Y₂Au₂Sn (P4₂/mnm, No. 136), neutral Y monovacancy (V(Y)) (site 2 of 2), 40 atoms per supercell
functional: HSE
remark: doubtful: a label or description may not fit the structure that was computed
density of states within about 0.4 eV of the Fermi energy: 0.405 states/eV per atom